Calculated properties

| crystal | case | theory | minimum non-bonding separation of adsorbate H from surface O [Å] | largest H-H bond length change upon adsorption [Å] |
|---|---|---|---|---|
| H2 adsorbate on the (101) surface of α-cristobalite SiO2 with a single silanol coverage of 4.9 per nm² | coverage 0.61 per nm², intact | r2SCAN+rVV10 | 2.90 | 0.003 |